Computed values

Q: What does PBEsol give for the (11-20) surface of Ga3NPSb [P3m1] (5.6 Å film)?
A: The surface energy σ is 0.41 J/m².

Task: estimate the SOGGA result for neutral interstitial carbon (C_i) in Rh4PtGa5 [P4/mmm, tetragonal] (40-atom supercell, referenced to the pure elements) (remark: doubtful: it includes the strain energy of another functional's geometry).
Answer: formation energy E_f 2.94 eV